Hf4Ti4Ni3Pd in Pm, No. 6 was studied in TASK, where its computed energy band gap equals 0.0 eV.